Computed values

We ran optB88-vdW//rev-vdW-DF2 on the reaction C6H6* → cyclo[CCHCHCHCHCH]* + H* on Ru(10-11) (remark: the same calculation in rev-vdW-DF2 missed its lab check) and found that its activation barrier from the adsorbed reactant is 0.61 eV and its energy of the transition state relative to the gas-phase reactant is -1.78 eV.